Computed values

When NiAgCu2In2 (P3m1) is calculated with DFT-PBEsol, the average DOS within approximately ±0.4 eV of the Fermi level is 0.348 states/eV per atom.

When a neutral S vacancy (site 4 of 7) in W3VS7Te (P3m1) (supercell size: 36 atoms) is calculated with MS0, the average DOS within approximately ±0.4 eV of the Fermi level is 0.135 states/eV per atom, the degree of spin polarisation around E_F is -38.69 %, the total spin moment per cell is 2.785 μB and the maximum local spin moment is 0.880 μB.

When Au at the Ag position in LaAg3Al2 (P6/mmm) (dopant: Au, 16.7%) is calculated with DFT-PBEsol, the average DOS within approximately ±0.4 eV of the Fermi level is 0.554 states/eV per atom.

When Zr2CuP (Amm2) is calculated with SCAN+rVV10, the average DOS within approximately ±0.4 eV of the Fermi level is 0.585 states/eV per atom.

When Y3GaO (Cmcm) is calculated with DFT-HSE06, the average DOS within approximately ±0.4 eV of the Fermi level is 0.526 states/eV per atom.

We ran SCAN+rVV10 on La substituting for Ti in delta′-Ti2N (I41/amd) (1 in 20) and found that its average DOS within approximately ±0.4 eV of the Fermi level is 0.537 states/eV per atom.

When Si at the Ge position in ScFeGe (I4/mmm) (1-in-10 replacement) is calculated with DFT-PBEsol, the average DOS within approximately ±0.4 eV of the Fermi level is 0.617 states/eV per atom, the degree of spin polarisation around E_F is -16.35 %, the total spin moment per cell is 2.304 μB and the maximum local spin moment is 0.388 μB.

When neutral interstitial O in TaAl2 (Pnma) (supercell size: 24 atoms) is calculated with DFT-PBEsol, the average DOS within approximately ±0.4 eV of the Fermi level is 0.388 states/eV per atom.

When Bi at the Sn position in Au7AgIn2Sn2 (C2/m) (1-in-4 replacement) is calculated with r²SCAN+SOC (remark: doubtful), the average DOS within approximately ±0.4 eV of the Fermi level is 0.341 states/eV per atom.

We ran DFT-PBEsol on Pd at the Cu position (site 2 of 2) in La2Cu3Ga (Fmmm) (dopant: Pd, 16.7%) and found that its average DOS within approximately ±0.4 eV of the Fermi level is 0.782 states/eV per atom.

When Ba5SnGe2 (Fmmm) is calculated with r²SCAN+D3(BJ)-ATM, the average DOS within approximately ±0.4 eV of the Fermi level is 0.419 states/eV per atom.

When a neutral Co-on-Nb antisite in NbCo4Cu (F-43m) (24-atom cell) is calculated with MS1 (remark: doubtful: the cells may be in different spin or electronic states, so their differences needn't come from the stated change), the average DOS within approximately ±0.4 eV of the Fermi level is 0.790 states/eV per atom, the degree of spin polarisation around E_F is -39.63 %, the total spin moment per cell is 25.55 μB and the maximum local spin moment is 2.143 μB.

When Zr at the vanadium position in Cu3Au-type VIr3 (dopant: Zr, 25%) is calculated with rVV10, the average DOS within approximately ±0.4 eV of the Fermi level is 0.632 states/eV per atom.

We ran DFT-PBEsol on substitutional Al (12-fold site) in W (Pm-3n) (1-in-32 replacement) and found that its average DOS within approximately ±0.4 eV of the Fermi level is 0.464 states/eV per atom.

We ran rev-vdW-DF2 on BaPb3 (R-3m) and found that its average DOS within approximately ±0.4 eV of the Fermi level is 0.525 states/eV per atom.

We ran DFT (LDA) on a neutral Ni vacancy (next to 7 Fe, 4 Ni and 1 Si) in Fe5Ni6Si (C2/m) (supercell size: 24 atoms) and found that its average DOS within approximately ±0.4 eV of the Fermi level is 0.834 states/eV per atom, its degree of spin polarisation around E_F is -43.39 %, its total spin moment per cell is 31.07 μB and its maximum local spin moment is 2.658 μB.

We ran DFT-PBEsol on Zr at the La position (6-fold site) in La3Al2 (P4/mbm) (1-in-18 replacement) and found that its average DOS within approximately ±0.4 eV of the Fermi level is 1.250 states/eV per atom.

When ordered V6MoSi0.5Ge0.5 (Fm-3) is calculated with DFT (LDA), the average DOS within approximately ±0.4 eV of the Fermi level is 0.989 states/eV per atom.

When Hf4S4SeTe3 (P3m1) is calculated with HSE06+D3(BJ), the average DOS within approximately ±0.4 eV of the Fermi level is 0.178 states/eV per atom.

When a neutral Ge vacancy (site 2 of 3) in Ti4Nb4Si5Ge3 (Pm) (32-atom cell) is calculated with HSEsol, the average DOS within approximately ±0.4 eV of the Fermi level is 0.473 states/eV per atom.

We ran OFR2 on Hf at the Mo position in Nb2TiMoC4 (I-4m2) (1-in-4 replacement) and found that its average DOS within approximately ±0.4 eV of the Fermi level is 0.385 states/eV per atom.

We ran r²SCAN+D3(BJ)-ATM on Au substituting for In in Bi2Te3-type In2Te3 (R-3m) (12.5% Au) and found that its average DOS within approximately ±0.4 eV of the Fermi level is 0.364 states/eV per atom.

When a neutral Mn antisite on the Si site (4-fold site) in LaYMn4Si4 (P4/mmm) (supercell size: 30 atoms) is calculated with DFT-PBEsol (remark: doubtful), the average DOS within approximately ±0.4 eV of the Fermi level is 0.752 states/eV per atom, the degree of spin polarisation around E_F is -14.23 %, the total spin moment per cell is 17.18 μB and the maximum local spin moment is 1.781 μB.

When neutral interstitial N in AgAl2Te4 (P-42m) (supercell size: 28 atoms) is calculated with DFT-PBEsol, the average DOS within approximately ±0.4 eV of the Fermi level is 0.374 states/eV per atom.

We ran MS0 on BiRu2AlO6 (R3) and found that its average DOS within approximately ±0.4 eV of the Fermi level is 0.324 states/eV per atom, its degree of spin polarisation around E_F is -86.81 % and its maximum local spin moment is 0.898 μB.

When Zn substituting for Au in AuInSn (P63mc) (1 in 8) is calculated with DFT-HSE06, the average DOS within approximately ±0.4 eV of the Fermi level is 0.349 states/eV per atom.

We ran r²SCAN+rVV10 on Ru at the Sn position in Cu2SnTe3 (Cm) (1-in-5 replacement) and found that its average DOS within approximately ±0.4 eV of the Fermi level is 0.239 states/eV per atom.

When Sr2Ca6IrPd (Fm-3m) is calculated with HISS, the average DOS within approximately ±0.4 eV of the Fermi level is 0.604 states/eV per atom.

We ran DFT-PBEsol on a neutral W vacancy in ordered W0.25Mo0.75 (Pm-3n) (supercell size: 32 atoms) and found that its average DOS within approximately ±0.4 eV of the Fermi level is 0.680 states/eV per atom.

When Cd substituting for Al in UPtAl (P-62m) (1 in 9) is calculated with DFT-PBEsol, the average DOS within approximately ±0.4 eV of the Fermi level is 1.859 states/eV per atom, the degree of spin polarisation around E_F is 63.50 %, the total spin moment per cell is 17.53 μB and the maximum local spin moment is 1.758 μB.

When a neutral Au vacancy (next to 9 Au and 3 In) in Au2Ag2In (R3m) (35-atom cell) is calculated with r²SCAN+D3(BJ)-ATM, the average DOS within approximately ±0.4 eV of the Fermi level is 0.311 states/eV per atom.

We ran DFT-HSE06 on a neutral Nb self-interstitial in Ta4Nb2C3 (P31m) (supercell size: 27 atoms) and found that its average DOS within approximately ±0.4 eV of the Fermi level is 0.316 states/eV per atom.